How well do first-principles methods describe NiSiF6·6H2O (R-3)?

Density: calculated: r²SCAN+U+rVV10 2.32 g/cm³ | experiment: 2.109 g/cm³ (single crystal, trigonal crystals); 2.134 g/cm³ (298 K)